Simulation summary

Formula	Symmetry	Case	Functional	Result
In5N2As2Sb	Cm	neutral nitrogen vacancy defect (site 1 of 2), 30-atom supercell, elemental reference states	PET-MAD-S 1.6 (machine-learned potential)	formation energy E_f 0.75 eV
Sr2HfSnO6	I4/m	(100) surface, 8.5 Å film	r2SCAN	conduction band minimum below the vacuum level 3.21 eV